Simulation summary

r2SCAN+D3(BJ)-ATM gives Cs2PoI6 [I4/m] a calculated E_gap of 1.86 eV.